First-principles data

Task: estimate the HSE06-D3(BJ)//r2SCAN+rVV10 with a CCSD(T) cluster correction result for the reaction PH3(g) → PH2* + H* (dissociative adsorption) at the two atoms of one dimer (bare Si and bare Si) on otherwise Cl-covered Si(001)-2×1 (2.36 nm² cell) (remark: not checked against measurements).
Answer: adsorption energy before reaction (negative if bound) -1.46 eV and product energy referenced to the separated reactants -2.54 eV

Task: estimate the HSE06-D3(BJ)//r2SCAN+rVV10 result for the etch step (*O)3SiBr + HCl(g) → (*O)2SiBrCl + *OH (HCl breaking the Si-O back bond) on α-cristobalite SiO$_2$ cut along the (101) plane and hydroxylated to 4.9 Q³ Si–OH groups per nm² (periodic slab with a lateral area of 1.63 nm²) (remark: not checked against measurements).
Answer: reactant adsorption energy (negative if bound) -0.35 eV, relative energy of the product (separated reactants = 0) 0.93 eV and reaction energy ΔE at the best site identified (product minus isolated reactants) 0.11 eV